Calculated properties

C_As at the Al core of the 90° Shockley partial dislocation in cubic AlAs [F-43m] (Burgers vector 1/6⟨112⟩, line along ⟨110⟩, glide plane (111), core structure: glide set, with the double-period reconstruction, one defect per 16.1 Å of line) was studied in r2SCAN meta-GGA, where its dNN(C) at the dislocation core, q = +1 equals 1.93 Å, its q_Löwdin(C) at the dislocation core, defect charge q = +1 equals -1.08 e, its distance r from the core center, most stable site, charge state +1 equals 4.7 Å and its ΔV/V (Voronoi) of its most favorable site in the clean core (q = +1) equals -2.7 %.